Computed values

With HISS, we obtain for an N vacancy near the interface of SiO$_{2}$ deposited on the polar faces of Al$_{0.25}$Ga$_{0.75}$N (5.8 Å deep in Al$_{0.25}$Ga$_{0.75}$N from interface 2, the N-polar (000$\bar{1}$) face of Al$_{0.25}$Ga$_{0.75}$N in contact with SiO$_{2}$, coordinated by 2 Al and 2 Ga) (remark: one site in one model; shallow levels aren't counted; includes a wider rearrangement of the stack) a stable charge state q at E$_{F}$ = E$_{V}$ (Al$_{0.25}$Ga$_{0.75}$N) of 3 e and a stable charge state for the Fermi level at the Al$_{0.25}$Ga$_{0.75}$N conduction band minimum of -1 e.
With TASK, we obtain for an N vacancy with added H near the interface of Al2O3 on Al0.25Ga0.75N(0001) (1.5 Å into the Al0.25Ga0.75N from interface 1, the Ga face, (0001), of Al0.25Ga0.75N against Al2O3) (remark: one site in one model; shallow levels aren't counted; the passivant doesn't stay bonded at the defect; includes a wider rearrangement of the stack; its depth differs with its charge) a stable charge state q at E$_{F}$ = E$_{V}$ (Al$_{0.25}$Ga$_{0.75}$N) of 4 e and a stable charge state for the Fermi level at the Al$_{0.25}$Ga$_{0.75}$N conduction band minimum of -2 e.